r2SCAN meta-GGA predicts that an O atom (bonded to 3 Ga at 1.84 to 2.06 Å) in amorphous InGaZnO4 with a low mass density of 5.53 g cm⁻³ (melt-quench model no. 5, without defects) (remark: such values missed their lab check; a learned potential made the glass) has a quadrupole coupling C_Q of ¹⁷O of 4.78 MHz and a field-gradient asymmetry η of 0.87.